Computed values

1. amorphous SiO<sub>2</sub> with 4.1 OH/nm², reaction [C2F3O2]* + Mo(CO)6 → [C2F3O2]Mo(CO)5* + CO at a full inhibitor layer of CF3COOH (bound by CF3COOH + OH* → C2O2F3* + H2O; 3.4 per nm²), lateral cell area: 1.45 nm²: optB88-vdW//r²SCAN+rVV10 (remark: not checked against measurements; an unconfirmed saddle; one patch of a glass that a learned potential made; the slab has a lower form) E<sub>TS</sub> relative to the separated reactants 0.63 eV, activation barrier relative to the adsorbed state 1.37 eV